Calculated properties

Hf6CoBi2 (P-62m) by DFT-r2SCAN => density 13.45 g/cm³, energy above competing phases -19 meV/atom, cohesive energy 5.54 eV/atom, states at Fermi level 0.55 per eV per atom
ordered In0.875Al0.125As (F-43m) by r2SCAN+rVV10 => bulk modulus 62 GPa